Simulation summary

[r²SCAN molecular dynamics] Si(100)-(2×1), with one H on each dimer atom, one impact of a neutral 25 eV Ar atom, incident along the normal, on a line that passes 1.92 Å from Si 1.2 Å below the top and 0.14 Å from Si 2.5 Å below the top, slab at 0 K, depths below the host's highest atom, negative above it (remark: one trajectory, not a mean): distance of the incident particle from the nearest target atom 40.2 fs into the simulation = 1.60 Å, distance of the incident particle from the nearest target atom 42.1 fs into the simulation = 1.64 Å, distance of the incident particle from the nearest target atom 166.7 fs into the simulation = 3.24 Å, distance of the incident particle from the nearest target atom 292.1 fs into the simulation = 2.59 Å, distance of the incident particle from the nearest target atom 417.5 fs into the simulation = 2.67 Å, distance of the incident particle from the nearest target atom 542.9 fs into the simulation = 2.76 Å
[r²SCAN molecular dynamics] free sheet of graphene, one impact of a neutral 25 eV Ar atom, normal incidence, impact parameters 1.10 and 1.11 Å to two top-layer C atoms, slab at 0 K, depth measured from the topmost host atom, positive inward (remark: one trajectory, not a mean): distance of the incident particle from the nearest target atom 1.2 fs into the simulation = 3.40 Å, distance of the incident particle from the nearest target atom 7.1 fs into the simulation = 2.80 Å, distance of the incident particle from the nearest target atom 13.2 fs into the simulation = 2.24 Å, distance of the incident particle from the nearest target atom 20.2 fs into the simulation = 1.85 Å, distance of the incident particle from the nearest target atom 22 fs into the simulation = 1.83 Å, distance of the incident particle from the nearest target atom 48.9 fs into the simulation = 2.91 Å
[r²SCAN molecular dynamics] chlorinated monoclinic HfO2(-111), with 2.3 terminal Cl and 6.9 bridging Cl per nm², one impact of a neutral 25 eV Ar atom, incident along the normal, aimed at a point 0.1 Å from the highest Hf atom, on a line that passes 0.10 Å from Hf at the top and 1.27 Å from O 1.5 Å below the top, slab at 0 K, depths below the host's highest atom, negative above it (remark: one trajectory, not a mean): distance of the incident particle from the nearest target atom 36.7 fs into the simulation = 1.66 Å, distance of the incident particle from the nearest target atom 48.8 fs into the simulation = 2.46 Å, distance of the incident particle from the nearest target atom 58.9 fs into the simulation = 2.82 Å, distance of the incident particle from the nearest target atom 68.7 fs into the simulation = 3.15 Å, distance of the incident particle from the nearest target atom 88.2 fs into the simulation = 3.71 Å, distance of the incident particle from the nearest target atom 98 fs into the simulation = 4.06 Å
[r²SCAN molecular dynamics] adsorbate-free W(100), one impact of a neutral 25 eV He atom, incidence ⊥ surface, top-layer W 0.77 Å off the incident axis, another W 1.23 Å off it at depth 1.5 Å, slab T = 0 K, depth from the top host atom (+ below, − above) (remark: one trajectory, not a mean): distance of the incident particle from the nearest target atom 0.4 fs into the simulation = 3.51 Å, distance of the incident particle from the nearest target atom 2.2 fs into the simulation = 2.88 Å, distance of the incident particle from the nearest target atom 4.1 fs into the simulation = 2.26 Å, distance of the incident particle from the nearest target atom 6 fs into the simulation = 1.66 Å, distance of the incident particle from the nearest target atom 8.1 fs into the simulation = 1.16 Å, distance of the incident particle from the nearest target atom 10.4 fs into the simulation = 1.33 Å
[r²SCAN molecular dynamics] rearranged form of amorphous SiO2 with F, one impact of a neutral 35 eV Ar atom, incident along the normal, aimed at a point 0.1 Å from the middle of the widest gap between the top atoms, on a line that passes 1.84 Å from F 0.5 Å below the top and 1.56 Å from O 1.2 Å below the top, slab at 0 K, depths below the host's highest atom, negative above it (remark: one trajectory, not a mean; a learned potential made the glass): distance of the incident particle from the nearest target atom 1 fs into the simulation = 3.25 Å, distance of the incident particle from the nearest target atom 6 fs into the simulation = 2.74 Å, distance of the incident particle from the nearest target atom 11 fs into the simulation = 2.31 Å, distance of the incident particle from the nearest target atom 16.1 fs into the simulation = 2.04 Å, distance of the incident particle from the nearest target atom 21.6 fs into the simulation = 1.91 Å, distance of the incident particle from the nearest target atom 27.3 fs into the simulation = 2.09 Å
[r²SCAN molecular dynamics] bare Cu(111), one impact of a neutral 25 eV H atom, incident along the normal, on a line that passes 0.71 Å from Cu at the top and 1.90 Å from Cu at the top, slab at 0 K, depths below the host's highest atom, negative above it (remark: one trajectory, not a mean; leaves out the loss to the electrons, which may be larger): distance of the incident particle from the nearest target atom 0.1 fs into the simulation = 2.85 Å, distance of the incident particle from the nearest target atom 1 fs into the simulation = 2.25 Å, distance of the incident particle from the nearest target atom 1.9 fs into the simulation = 1.66 Å, distance of the incident particle from the nearest target atom 2.8 fs into the simulation = 1.13 Å, distance of the incident particle from the nearest target atom 3.8 fs into the simulation = 0.88 Å, distance of the incident particle from the nearest target atom 4.8 fs into the simulation = 1.29 Å
[r²SCAN molecular dynamics] adsorbate-free Pt(111), one impact of a neutral 6.8 eV Xe atom, impact at 30° to the surface normal on a slab at 0 K, incoming line at perpendicular distances of 0.68 and 1.95 Å from two uppermost Pt atoms, depth positive below the highest host atom and negative above (remark: one trajectory, not a mean): distance of the incident particle from the nearest target atom 1.3 fs into the simulation = 4.44 Å, distance of the incident particle from the nearest target atom 24 fs into the simulation = 3.93 Å, distance of the incident particle from the nearest target atom 44.4 fs into the simulation = 3.38 Å, distance of the incident particle from the nearest target atom 65 fs into the simulation = 2.75 Å, distance of the incident particle from the nearest target atom 87.3 fs into the simulation = 2.18 Å, distance of the incident particle from the nearest target atom 98 fs into the simulation = 2.08 Å
[r²SCAN molecular dynamics] clean Si0.5Ge0.5(100)-p(2×2) surface with buckled dimers, one impact of a neutral 25 eV Ar atom, incidence ⊥ surface, top-layer Ge 0.80 Å off the incident axis, another Ge 1.81 Å off it at depth 1.5 Å, slab T = 0 K, depth from the top host atom (+ below, − above) (remark: one trajectory, not a mean): distance of the incident particle from the nearest target atom 1.2 fs into the simulation = 3.85 Å, distance of the incident particle from the nearest target atom 7.1 fs into the simulation = 3.22 Å, distance of the incident particle from the nearest target atom 13.1 fs into the simulation = 2.60 Å, distance of the incident particle from the nearest target atom 19.2 fs into the simulation = 2.02 Å, distance of the incident particle from the nearest target atom 26.2 fs into the simulation = 1.59 Å, distance of the incident particle from the nearest target atom 28 fs into the simulation = 1.58 Å
[r²SCAN molecular dynamics] adsorbate-free Mo(110), one impact of a neutral 5 eV H atom, incidence: normal, aim offset: 0.1 Å from the highest Mo, impact parameters: 0.10 Å (Mo, top) and 1.47 Å (Mo, 2.1 Å below top), slab: 0 K, depth origin: highest host atom (negative = above) (remark: one trajectory, not a mean; leaves out the loss to the electrons, which may be larger): distance of the incident particle from the nearest target atom 0.3 fs into the simulation = 2.81 Å, distance of the incident particle from the nearest target atom 2.1 fs into the simulation = 2.18 Å, distance of the incident particle from the nearest target atom 3.8 fs into the simulation = 1.55 Å, distance of the incident particle from the nearest target atom 5.9 fs into the simulation = 1.07 Å, distance of the incident particle from the nearest target atom 6.8 fs into the simulation = 1.23 Å, distance of the incident particle from the nearest target atom 8.7 fs into the simulation = 1.89 Å
[r²SCAN molecular dynamics] 1L-MoS2, one impact of a neutral 35 eV Ar atom, incident perpendicular to a 0 K slab, targeted 0.1 Å from the middle of the widest opening between the top atoms, undeflected path passing 1.73 Å from one top S atom and 1.87 Å from another, depths positive below and negative above the uppermost host atom (remark: one trajectory, not a mean): distance of the incident particle from the nearest target atom 37.4 fs into the simulation = 2.10 Å, distance of the incident particle from the nearest target atom 70.7 fs into the simulation = 2.35 Å, distance of the incident particle from the nearest target atom 159.7 fs into the simulation = 2.29 Å, distance of the incident particle from the nearest target atom 198 fs into the simulation = 3.08 Å, distance of the incident particle from the nearest target atom 217.9 fs into the simulation = 3.77 Å